1. Nb2SnTe6 (C2/m): LDA volume 27.5 Å³ per atom
2. Ga3NPAs (Imm2, No. 44): PET-OMAD-S+D3(BJ) (machine-learned potential) volume 17.1 Å³ per atom
3. PbInGaO4 (Imma, No. 74): MACE-MPA-0+D3(BJ) (machine-learned potential) volume 14.0 Å³ per atom
4. PtSe2Br2 (C2/m, No. 12): r2SCAN+D3(BJ) volume 24.7 Å³ per atom